Calculated properties

DFT (PBEsol) predicts that cleavage through a sheet of S on Co sites in the (0001) plane of hexagonal cobalt (Co) in P63/mmc, no. 194 (sulfur sheet concentration 4.78/nm², equivalent to 1 in every 4 primitive planar cells, neutral supercell, split at an interlayer distance of 1.98 Å and then relaxed, S on the exposed face) has a Bader charge on S of -0.58 e, a shortest sulfur-cobalt distance of 2.175 angstrom, a height of sulfur relative to the outermost substrate atom of 1.26 angstrom and a magnetic moment on the S atom of 0.02 μ_B.
r²SCAN on r²SCAN+rVV10 geometries predicts that an S atom (in CH3O3S; bonded to 3 O and C) of reacted MeSO3H (split into CH3O3S (on Si) and H (on O)) on dried amorphous SiO2, with strained, exposed Si and 1.4 free OH per nm² (coverage 0.69 per nm²) (remark: one small patch, and a learned potential made the glass; the surface is metastable, as it has a lower form; other products may be lower) has a Bader charge on S in the ground state of 3.15 e, a Bader charge on S in the core-hole state, including the charge of the hole of 2.33 e and a gain in QTAIM electron population of the adsorbate due to the core hole (exaggerates the charge transfer) of 0.09.